{"compound": "H-terminated Ru(0001) with one H atom in every fcc hollow", "system": "reaction Ru(tmm)(CO)3 → Ru(tmm)(CO)2* + CO* (Ru(tmm)(CO)3 = tricarbonyl(trimethylenemethane)ruthenium), supercell area of 1.01 nm²", "method": "r2SCAN+rVV10", "Bader charge of the reacting C atom at the transition state [e]": 0.88}